Q: What does r2SCAN meta-GGA give for HfNbCu2Si4 (P4mm, no. 99)?
A: The partial DOS of Hf 5d states at EF per eV and Hf atom is 0.33, the partial DOS of Nb 4d states at EF per eV and Nb atom is 0.38, the partial DOS of Cu 3d states at EF per eV and Cu atom is 0.043 and the partial DOS of Si 3p states at EF per eV and Si atom is 0.11.

Q: What does HSE06 hybrid DFT give for Li2BaMg(PO4)2 (P-3, no. 147)?
A: The calculated Eg^dir is 7.94 eV and the calculated SOC-corrected band gap is 7.86 eV.

Q: What does r2SCAN meta-GGA give for jeppeite (K2Ti6O13)?
A: The elastic stiffness C46 is 2.7 GPa.

Q: What does r2SCAN meta-GGA give for Ti3O (Cmmm, no. 65)?
A: The bulk modulus B0 is 157 GPa.

Q: What does r2SCAN meta-GGA give for VZn2 (I4/mmm, no. 139)?
A: The Drude plasma frequency is 4.37 eV, the square root of the mean-square Fermi velocity is 5.77 ×10⁵ m/s, the resistivity–mean free path product (ρλ) is 17.4 ×10⁻¹⁶ Ω m², the ωp,min is 3.07 eV, the Drude plasma energy (maximum over directions) is 4.90 eV and the product of resistivity and electron mean free path along the most favourable axis is 14.2 ×10⁻¹⁶ Ω m².

Task: estimate the r2SCAN meta-GGA result for NbNi6Zn (P4/mmm, no. 123).
Answer: reflectivity (450 nm) 62 %, reflectivity (550 nm) 65 %, reflectivity (633 nm) 69 % and reflectivity (650 nm) 70 %

Q: What does r2SCAN+rVV10 give for Rb2AgSb (Cmcm)?
A: The calculated minimum vertical band gap in the presence of SOC is 1.49 eV.

Task: estimate the r2SCAN+rVV10 result for Pb3In2Br8 (C2/m, no. 12).
Answer: electron effective mass for density of states calculations 0.60 m_0, conduction band effective density of states Nc at 300 K 1.2e+19 cm⁻³, energy offset of the second conduction band from the first 0.42 eV, hole eff. mass 0.98 m_0, hole DOS mass mdh 1.8 m_0 and effective valence band density of states (300 K) 6.2e+19 cm⁻³

Q: What does r2SCAN meta-GGA give for Hf6PtAs2 (P-62m, no. 189)?
A: The partial DOS of Hf 5d states at EF per eV and Hf atom is 0.68, the partial DOS of Pt 5d states at EF per eV and Pt atom is 0.18, the partial DOS of As 4s states at EF per eV and As atom is 0.008 and the partial DOS of As 4p states at EF per eV and As atom is 0.060.

Q: What does r2SCAN meta-GGA give for HfNiAl2 (P4/mmm, no. 123)?
A: The electronic density of states at the Fermi level N(EF) is 0.38 per eV per atom.

Q: What does r2SCAN meta-GGA give for LiTlNd2Mo4O16 (C2/c)?
A: The effective mass of holes in the a direction is 1.8 m_0 and the b-axis hole effective mass is 5.5 m_0.

Task: estimate the r2SCAN meta-GGA result for HfTi3Mn2 (P4/mmm, no. 123).
Answer: lightness (L*) 72, CIELAB red-green coordinate a* 4, b* 1 and CIELAB chroma C* 4